DFT results

With DFT-r2SCAN, we obtain for Ge-site Cd (Cd$_{\mathrm{Ge}}$) in Cr$_3$Ge [No. 223] (1 out of 8) a density of states within about 0.4 eV of the Fermi level of 0.725 states/eV per atom.
With optB88-vdW, we obtain for Y substituting for La (next to 3 S and 3 Se) in La8AsSe4S3 [R-3m] (1 in 16) a density of states within about 0.4 eV of the Fermi level of 0.450 states/eV per atom.
With DFT-r2SCAN, we obtain for Pt-site Ga (Ga$_{\mathrm{Pt}}$) in PtAg$_3$ [No. 187] (1 out of 9) a density of states within about 0.4 eV of the Fermi level of 0.322 states/eV per atom.
Calculations on Hf-site Zr (Zr$_{\mathrm{Hf}}$) in Hf$_2$Cr$_3$Mn [No. 166] (1 out of 8) with WC yield a density of states within about 0.4 eV of the Fermi level of 0.852 states/eV per atom.
Calculations on MgY$_2$Rh [No. 123] with DFT-r2SCAN yield a density of states within about 0.4 eV of the Fermi level of 0.699 states/eV per atom.
With HSE12, we obtain for Ca$_3$HfPd$_4$ [No. 123] (remark: doubtful) a density of states within about 0.4 eV of the Fermi level of 0.382 states/eV per atom.
With r2SCAN+D3(BJ)-ATM, we obtain for Ga-site Cd (Cd$_{\mathrm{Ga}}$) (14-fold site) in ScRuGa$_3$ [No. 221] (1 out of 18) a density of states within about 0.4 eV of the Fermi level of 0.350 states/eV per atom.
Calculations on N-site C (C$_{\mathrm{N}}$) in Ca$_8$PN$_4$ [No. 216] (doped with 25% carbon) with DFT-PBEsol (remark: doubtful: the average over energy may be far from the value at the Fermi level itself, and can even change the other way) yield a density of states within about 0.4 eV of the Fermi level of 0.575 states/eV per atom.
With DFT-r2SCAN, we obtain for Se-site C (C$_{\mathrm{Se}}$) in Zr$_3$Se$_2$ [No. 139] (doped with 3.85% carbon) a density of states within about 0.4 eV of the Fermi level of 0.463 states/eV per atom.
Calculations on a neutral native Zr interstitial (Zr$_{\mathrm{i}}$) in BaZrIr [No. 129] (24 atoms per supercell) with SOGGA yield a density of states within about 0.4 eV of the Fermi level of 0.907 states/eV per atom.
With DFT-r2SCAN, we obtain for Pd-site Fe (Fe$_{\mathrm{Pd}}$) in CoPdZn$_6$ [No. 123] (1 out of 4) a density of states within about 0.4 eV of the Fermi level of 0.380 states/eV per atom, a spin polarisation near the Fermi level of -28.64 %, a net spin moment of the cell of 7.949 μB and a largest spin moment on one atom of 2.662 μB.
With DFT-r2SCAN, we obtain for W7Mo [R-3m] a density of states within about 0.4 eV of the Fermi level of 0.503 states/eV per atom.